Computed values

Within r²SCAN with hybrid band edges, amorphous Ta0.7Si0.3O2.01N0.22 on GaN (remark: a learned potential made the glass; this method failed a lab check: barrier for electrons) is found to have a CBO (Ta0.7Si0.3O2.01N0.22 minus GaN) of 1.617 eV.
cubic CdSe(110) with a η′-Cu6Sn5(001) overlayer was studied in r²SCAN+rVV10 with HSE06 band edges (remark: this method failed a lab check: a barrier's change between two metals on one substrate), where its barrier height ΦBn equals 0.15 eV and its barrier height ΦBp equals 1.24 eV.
Within r²SCAN+rVV10, tetragonal SrHCl(001) on top of defect chalcopyrite ZnIn2Se4(100) is found to have a work of interfacial separation of 0.19 J/m2, a shortest nearest-neighbor distance across the interface of 3.40 Å and an interface dipole potential of 0.16 eV.
tetragonal Co2B(101) on top of bcc Nb(100) was studied in r²SCAN+rVV10, where its work of interfacial separation equals 5.10 J/m2, its shortest nearest-neighbor distance across the interface equals 2.22 Å and its work function of Co2B minus that of Nb equals 0.84 eV.
Within r²SCAN+rVV10, C15 LuIr2(111) on top of monoclinic TiS3(10-1) (remark: this method failed a lab check: work of separation) is found to have a work of interfacial separation of 2.80 J/m2.
Within r²SCAN+rVV10, tetragonal CdSnP2(101)/tetragonal ZnSnP2(101), coincidence cell 3 (remark: not checked against measurements) is found to have a valence-band offset (CdSnP2 minus ZnSnP2) of -0.04 eV and a conduction-band offset (CdSnP2 minus ZnSnP2) of -0.50 eV.
rhombohedral MoS2(0001) on top of orthorhombic SrSi6N8(010) was studied in r²SCAN+rVV10, where its work of interfacial separation equals 0.30 J/m2, its shortest nearest-neighbor distance across the interface equals 3.10 Å and its interface dipole potential equals 0.07 eV.
Within r²SCAN+rVV10 with HSE06 band edges, rhombohedral RbSmSe2(10-14)/monoclinic SrGa4O7(001) (remark: 4f levels left out) is found to have a valence-band offset (RbSmSe2 minus SrGa4O7) of 2.07 eV and a conduction-band offset (RbSmSe2 minus SrGa4O7) of 0.21 eV.
cubic Ge(100)/cubic GaSb(100) was studied in r²SCAN+rVV10 with HSE06 band edges, where its valence-band offset (Ge minus GaSb) equals 0.30 eV and its conduction-band offset (Ge minus GaSb) equals 0.36 eV. In the lab, the interface of Ge with GaSb shows a valence band offset of 0.2 eV (Ge's edge is the higher, (110) face, amorphous Ge on GaSb(110), staggered gaps, photoemission) and a conduction band offset of 0.2 eV (in size, (110) face, amorphous Ge on GaSb(110), staggered gaps, photoemission).
cubic TiRu(110) on top of pyrochlore La2Zr2O7(110) was studied in r²SCAN+rVV10 (remark: this method failed a lab check: work of separation), where its work of interfacial separation equals 1.29 J/m2.
Within r²SCAN with HSE06 band edges, VZn3 on GaN(0001) (remark: this method failed its lab check) is found to have a barrier height ΦBn of 0.13 eV and a barrier height ΦBp of 3.03 eV.
CoSi2 on Si(111), with segregated Sb was studied in r²SCAN with HSE06 band edges (remark: this method failed its lab check), where its barrier height ΦBn equals 0.18 eV and its barrier height ΦBp equals 0.94 eV.
Ta0.9Hf0.1O2.45/1L-MoS2 was studied in r2SCAN meta-GGA (remark: a learned potential made the glass; this method failed its lab check), where its insulator density equals 7.038 g/cm³ and its electronic contribution to the insulator's dielectric constant equals 3.941.
Within r²SCAN+rVV10 with HSE06 band edges, cubic MgAl2O4(110) with a NaCl-type HoS(100) overlayer (remark: this method failed a lab check: a barrier's change between two metals on one substrate; 4f levels left out) is found to have a barrier height ΦBn of 2.70 eV and a barrier height ΦBp of 4.57 eV.
orthorhombic BaMgF4(010) on top of hexagonal CaIn2P2(10-10) was studied in r²SCAN+rVV10, where its work of interfacial separation equals 0.39 J/m2, its shortest nearest-neighbor distance across the interface equals 2.29 Å and its interface dipole potential equals -0.69 eV.
Within r²SCAN+rVV10, tetragonal CuInS2(101) on top of SiO2(110) (I-42d) is found to have a shortest nearest-neighbor distance across the interface of 1.99 Å.
tetragonal Si3Ge(110) [diamond structure (100)]/cubic Ge(100), coincidence cell 2 was studied in HSE06 hybrid DFT (remark: not checked against measurements), where its valence-band offset (Si3Ge minus Ge) equals -0.60 eV and its conduction-band offset (Si3Ge minus Ge) equals -0.47 eV.
Within r²SCAN with HSE06 band edges, the InAs(110)–Rh2Ge interface (remark: this method failed a lab check: a barrier's change between two contacts on one III–V crystal; this method failed a lab check: a barrier's change between two nitrides or other such compounds on Si or Ge) is found to have a barrier height ΦBn of -0.34 eV and a barrier height ΦBp of 0.59 eV.
Y2Zn2O5/4H-SiC was studied in r2SCAN meta-GGA (remark: a learned potential made the glass), where its insulator density equals 5.144 g/cm³ and its electronic contribution to the insulator's dielectric constant equals 3.824.
Within r²SCAN+rVV10 with dielectric-dependent hybrid r²SCAN band edges, F-43m CdTe(110) on P-4m2 CdZnTe2(112) [zincblende (110)], fit 2 (remark: not checked against measurements) is found to have a valence-band offset (CdTe minus CdZnTe2) of -0.10 eV and a conduction-band offset (CdTe minus CdZnTe2) of -0.29 eV.
orthorhombic CrB(010) on top of perovskite NdScO3(101) was studied in r²SCAN+rVV10 (remark: this method failed a lab check: work of separation), where its work of interfacial separation equals 2.95 J/m2.
Within r²SCAN+rVV10, hexagonal Zr5Al3C(10-10) on top of tetragonal HgCdTe2(100) [zincblende (110)] (remark: this method failed a lab check: work of separation) is found to have a work of interfacial separation of 1.70 J/m2.
rhombohedral KLaO2(0001) on top of hexagonal Si3N4(0001) was studied in r²SCAN+rVV10, where its work of interfacial separation equals 1.52 J/m2, its shortest nearest-neighbor distance across the interface equals 1.63 Å and its interface dipole potential equals -5.02 eV.
Within r²SCAN+rVV10, cubic SiGe(110) on top of perovskite YScO3(100) is found to have a work of interfacial separation of 1.86 J/m2, a shortest nearest-neighbor distance across the interface of 1.71 Å and an interface dipole potential of 1.90 eV.
the c-BN(001)–Mo3Ge interface was studied in r2SCAN meta-GGA, where its interface energy E_int equals 4.24 J/m2.
Within r2SCAN meta-GGA, the AlSb(110)–Pt interface is found to have an interface energy E_int of -2.78 J/m2.
Within r2SCAN meta-GGA, the H-terminated diamond(111)–Ta3B4 interface is found to have an interface energy E_int of 2.07 J/m2.
tetragonal CdGeAs2(100)/hexagonal SrTa4O11(11-20) was studied in r²SCAN+rVV10 with HSE06 band edges, where its valence-band offset (CdGeAs2 minus SrTa4O11) equals 3.38 eV and its conduction-band offset (CdGeAs2 minus SrTa4O11) equals -1.07 eV.
the NbS2/1L-GeSe contact was studied in r²SCAN+rVV10 with HSE06 band edges (remark: this method failed a lab check: a barrier's change between two contacts, against spectra), where its barrier height ΦBn equals 1.859 eV and its barrier height ΦBp equals 0.012 eV.
TiSi2(111) (Fddd) on top of rhombohedral TlBiTe2(10-14) was studied in r²SCAN+rVV10, where its shortest nearest-neighbor distance across the interface equals 2.68 Å and its interface dipole potential equals 0.45 eV.
a crystalline Re3Zn/HfO2 gate stack, with 2 O/nm² at the interface was studied in r2SCAN meta-GGA (remark: a learned potential made the glass), where its vacuum work function of the separated metal slab equals 5.286 eV and its unrelaxed work of separation equals 1.844 J/m2.
Within r²SCAN+rVV10, a Ni(111) coating on TiO2(001) (brookite structure) is found to have a metal–substrate distance of 1.80 Å.